DFT results

compound	space group	system	functional	absolute Seebeck coefficient S(T = 600 K) at doping level N = 1e+18 cm⁻³ [μV/K]	absolute Seebeck coefficient S(T = 600 K) at doping level N = 1e+19 cm⁻³ [μV/K]	absolute Seebeck coefficient S(T = 600 K) at doping level N = 1e+20 cm⁻³ [μV/K]
LiGaSi2O6	C2/c	free carriers (electrons)	r2SCAN + SOC	-483	-288	-117